formula, space group, case, method, remark, result
Hf4ZrSe6Te4, P3m1, "neutral O interstitial, 45-atom cell, from the pure elements", r2SCAN+D3(BJ), doubtful, formation enthalpy -2.24 eV
Ag6Al, R-3, "(0001) surface plane, 11.6 Å film", HSE06 hybrid DFT, -, work function Φ 4.49 eV
strontium dioxide, Immm, "(100) surface plane, 18.9 Å film", SevenNet-0 (machine-learned potential), -, surface formation energy 0.71 J m⁻²
alpha-PbO2-type SnO2, Pbcn, "Lu substituting for Sn, 1 in 8", PBEsol+D3(BJ), doubtful: it includes the strain energy of another functional's geometry, ΔE_sub -3.05 eV
MgHg4STe2Se2, Pm, -, r2SCAN meta-GGA, -, mean interatomic distance between selenium and its 4 nearest neighbouring atoms 2.674 angstrom; mean interatomic distance between tellurium and its 4 nearest neighbouring atoms 2.801 angstrom
D019 Ni3In, -, "Cd dopant on an In site, 1 in 6", HSEsol, -, density of electronic states g(E) within roughly 0.4 eV on either side of the Fermi level 0.377 states/eV per atom; spin polarization P close to the Fermi level -30.92 %; maximum atom-resolved spin moment 0.698 μB
orthorhombic SrNbO3, -, "(001) surface plane, 8.5 Å film", r2SCAN meta-GGA, -, density of electronic states g(E) within roughly 0.2 eV on either side of the Fermi level 0.407 states/eV per atom
Sr2CuF6, Cmce, "Li dopant on a Cu site, 1 in 4", GGA-PBEsol, -, maximum atom-resolved spin moment 0.520 μB
Sr5Ga2Al3Sn, P-6m2, "Pb substituting for Ga, 1 in 6", HSE06 hybrid DFT, -, density of electronic states g(E) within roughly 0.4 eV on either side of the Fermi level 0.273 states/eV per atom
Y8NSe3S3, R-3m, "neutral Y self-interstitial, 30-atom cell", HISS, -, density of electronic states g(E) within roughly 0.4 eV on either side of the Fermi level 0.342 states/eV per atom
RuCo2Al, Fm-3m, -, GGA-PBEsol, -, K0 217 GPa
Hf2SnN4, Cmcm, -, mBJ, -, computed energy gap 1.52 eV